* intermetallic ScFe4Al8 [No. 139], neutral vacant Al site (14-fold site), 26-atom host supercell, chemical potentials taken from the elemental phases: PBEsol formation energy 2.6 eV